Computed values

[r2SCAN meta-GGA] amorphous Ga-Zn-O with Ga:Zn = 1:2, O atom (bonded to 1 Ga and 3 Zn; 3.96 Å from the defect) at interstitial H (charge -1; as a hydroxyl; nearest metals Zn at 2.2 Å, Zn at 2.4 Å, Zn at 2.4 Å, Zn at 2.5 Å and Zn at 2.6 Å) (remark: not checked against measurements; a learned potential made the glass; metals trap two of the electrons, and in HSE06 such forms are almost never as stable as charge +1; includes a lasting rearrangement of the glass; without the cell's charged background, about 0.2 eV higher per unit of positive charge; with the core hole its sign may differ): initial-state O 1s binding-energy shift (relative to its element's mean in the defect-free film) = -0.28 eV, initial-state O 1s binding-energy shift (relative to the same atom without the defect) = -0.29 eV
[r2SCAN meta-GGA] a-InGaZnO (In:Ga:Zn = 2:1:3), O atom (bonded to 1 In, 1 Ga and 1 Zn; 3.81 Å from the defect) at an O vacancy (charge 0; the missing O was bonded to 3 In and 1 Zn; nearest metals Zn at 1.9 Å, In at 1.9 Å, In at 2.1 Å, In at 2.3 Å and Ga at 3.3 Å) (remark: such values missed their lab check; a learned potential made the glass): quadrupole coupling C_Q of ¹⁷O = 5.05 MHz, field-gradient asymmetry η = 0.19
[G0W0@ωB97X-D3(BJ)//ωB97X-D3(BJ)] gaseous Ge(O)Me, name: methyloxogermanium (remark: not checked against measurements): binding energy of occupied level 7 (counted from the highest, with levels of like energy grouped) = 15.3 eV, binding energy of occupied level 8 (counted from the highest, with levels of like energy grouped) = 15.4 eV, binding energy of occupied level 9 (counted from the highest, with levels of like energy grouped) = 16.1 eV, binding energy of occupied level 10 (counted from the highest, with levels of like energy grouped) = 23.4 eV, binding energy of occupied level 11 (counted from the highest, with levels of like energy grouped) = 27.2 eV, binding energy of occupied level 12 (counted from the highest, with levels of like energy grouped) = 28.2 eV
[HSE06 hybrid DFT] monoclinic hafnium oxide, defect pair of a Nb-for-Hf substitution and a La-for-Hf substitution (Nb_Hf–La_Hf), charge +1, spin 1/2, about C1 symmetry, nucleus: Hf with 7 O at 2.02 to 2.50 Å, 2.5 Å from the atom with the most spin (remark: the isotropic part lacks core polarization): isotropic ¹⁷⁷Hf hyperfine coupling a = -21.7 MHz, axial ¹⁷⁷Hf hyperfine coupling b (A∥ = a + 2b) = -0.94 MHz
[HSE06 hybrid DFT] interstitial H atom in the vicinity of the a-La₂O₃/a-SiO₂ interface, site in a-La₂O₃ at 5.3 Å from interface no. 2, bound to 1 O in the +1 state and to 3 La in the -1 state (remark: one site in one model; the H stays a proton, with its electrons on the stack's own atoms; not converged with the cell's size; this method missed its lab check): effective correlation energy U (charge 0) = -1.78 eV
[r2SCAN meta-GGA] amorphous In-Ga-Zn oxide (In:Ga:Zn = 2:3:1), O atom (bonded to 2 In and 1 Ga; to 1 In, 1 Ga and 1 Zn without the defect; 2.71 Å from the defect) at an O vacancy holding one H (charge +1; as H on metal; the missing O was bonded to 3 In; nearest metals In at 2.0 Å, In at 2.1 Å, In at 2.4 Å, Ga at 3.1 Å and Zn at 3.3 Å) (remark: such values missed their lab check; a learned potential made the glass): quadrupole coupling C_Q of ¹⁷O = 3.66 MHz, field-gradient asymmetry η = 0.76
[r2SCAN molecular dynamics] AlN(0001), with NH2 on three in four of the top Al atoms and NH3 on the rest, one impact of a neutral 25 eV Ar atom, incident along the normal, aimed at a point 0.1 Å from the highest Al atom, on a line that passes 0.75 Å from H 0.6 Å above the top and 0.90 Å from H 0.5 Å above the top, slab at 0 K, depths below the host's highest atom, negative above it (remark: one trajectory, not a mean): distance from the projectile to its nearest atom (at 1.2 fs) = 2.97 Å, distance from the projectile to its nearest atom (at 7.1 fs) = 2.35 Å, distance from the projectile to its nearest atom (at 13 fs) = 1.84 Å, distance from the projectile to its nearest atom (at 20.3 fs) = 1.76 Å, distance from the projectile to its nearest atom (at 32.4 fs) = 1.74 Å, distance from the projectile to its nearest atom (at 56.9 fs) = 2.28 Å
[RPBE on r2SCAN geometries] hexagonal tantalum diboride (P6/mmm), interstitial vanadium diffusion (remark: not checked against measurements): migration barrier (within the (001) plane) = 2.29 eV, migration barrier (in all three dimensions) = 2.37 eV, solution energy at the highest saddle (against bulk V) = 9.62 eV, energy of the true interstitial above the lowest form, where it takes a host atom's site = 1.70 eV, migration barrier as a true interstitial, never resting on a host atom's site = 0.59 eV